First-principles data

When the (10-10) surface of CaCu2Al (space group P63/mmc) (10.9 Å film) is calculated with r²SCAN, the work function Φ is 3.23 eV.
We ran r²SCAN on a thin (110)-oriented layer of Rh$_5$Ni (around 8 Å thick, {100} surface in the parent cubic setting, substitutional Pd on the outermost Ni sites) and found that its work function Φ is 5.10 eV.
We ran HSEsol on the (110) surface of Sc$_2$NiAl (space group P4/mmm) (film thickness 6.8 Å) and found that its work function Φ is 3.91 eV.
When the (110) surface of WPd2Ag (space group P4/mmm) (7.9 Å film) is calculated with HSE12s, the work function Φ is 4.33 eV.
We ran PBEsol on the (001) surface of TaNb$_4$Se$_2$S$_2$ (space group C2/m) (film thickness 13.9 Å) and found that its work function Φ is 4.09 eV.
We ran WC on a (100) film of MnAu3 (about 8 Å thick, with Ag for the outermost Au) and found that its work function Φ is 4.16 eV.
When the (0001) surface of Ni3AuBi8 (space group R-3) (7.5 Å film) is calculated with HSE06 (remark: doubtful: the cells may differ in a second way, such as a distortion that only some of them made, so their differences needn't come from the stated change), the work function Φ is 4.23 eV.
When a freestanding sheet of NbMoS$_2$Se$_2$ (space group Cm) (1-layer) is calculated with LDA (remark: doubtful), the work function Φ is 5.80 eV.
When the (110) surface of Au$_2$Al (space group Fm$\bar{3}$m) (film thickness 17.0 Å) is calculated with r2SCAN+SOC, the work function Φ is 4.68 eV.
We ran r²SCAN on the (10$\bar{1}$0) surface of La$_3$Rh$_2$AgIn$_3$ (space group P$\bar{6}$2m) (film thickness 19.6 Å) and found that its work function Φ is 2.66 eV.
We ran r²SCAN on the (100) surface of Au$_6$Ag$_2$Zn$_3$ (space group C2/m) (film thickness 4.6 Å) and found that its work function Φ is 4.68 eV.
We ran r²SCAN on the (110) surface of NbMnRuIr (space group F$\bar{4}$3m) (film thickness 4.4 Å) and found that its work function Φ is 4.51 eV.